Simulation summary

1. Mo5S6Se4 in Cm, neutral S interstitial, 30-atom cell: r2SCAN+D3(BJ) maximum host-atom displacement 0.874 Å